DFT (PBE) gives Li$_3$GaIn$_2$O$_6$ (C2/m) (remark: doubtful) a hole mass (harmonic mean over directions) of 1.596 m_e.
DFT (PBEsol) predicts that LiSiTaO5 (C2/c) (remark: doubtful) has a hole mass (harmonic mean over directions) of 3.528 m_e.
DFT (PBEsol) predicts that Cd$_6$S$_3$TeSe$_2$ (P31m) has a hole mass (harmonic mean over directions) of 0.173 m_e.
DFT (PBE) predicts that ScGaF$_6$ (R$\bar{3}$) (remark: doubtful) has a hole mass (harmonic mean over directions) of 5.003 m_e and a highest zone-centre vibration of the computed cell of 649.9 cm⁻¹.
GFN1-xTB (tight binding) predicts that B4P3N (Cm) has a hole mass (harmonic mean over directions) of 0.351 m_e, a shear modulus (Hill average) of 138.3 GPa, a Young's modulus (Hill average) of 333.0 GPa, a highest zone-centre vibration of the computed cell of 890.7 cm⁻¹, an energy of mixing from BN and BP in the P63mc structure of 320.4 meV/atom and a Poisson's ratio (Hill average) of 0.203.
PW91 predicts that Ga$_2$Al$_3$As$_2$Sb$_3$ (Cm) has a hole mass (harmonic mean over directions) of 0.286 m_e.
DFT (PBEsol) gives Sc$_4$PdPt$_3$Sb$_4$ (P$\bar{4}$3m) a hole mass (harmonic mean over directions) of 0.254 m_e, a shear modulus (Hill average) of 56.86 GPa, a Young's modulus (Hill average) of 147.5 GPa, a highest zone-centre vibration of the computed cell of 254.3 cm⁻¹, an energy of mixing from ScPdSb and ScPtSb in the F-43m structure of 1.267 meV/atom and a Poisson's ratio (Hill average) of 0.297.
r²SCAN+D3(BJ) gives alpha-Li$_3$N a hole mass (harmonic mean over directions) of 1.344 m_e.